First-principles data

| Formula | Symmetry | System | Functional | Result |
|---|---|---|---|---|
| intermetallic RhCu | Cm, #8 | - | DFT-PBE | density 10.45 g/cm³; mean distance to the nearest neighbour 2.622 Å; lattice constant a 8.633 Å; lattice constant b 5.328 Å; lattice constant c 6.243 Å; β of the conventional cell 132.5 ° |
| bismuth arsenide (Bi7As3) | Cm, #8 | -2% biaxial strain in the (010) plane | DFT-PBE | lattice constant a 8.246 Å; lattice constant b 4.398 Å; lattice constant c 17.58 Å; density 8.833 g/cm³; mean distance to the nearest neighbour 2.865 Å; shortest distance from Bi to its first shell of neighbours 2.800 Å |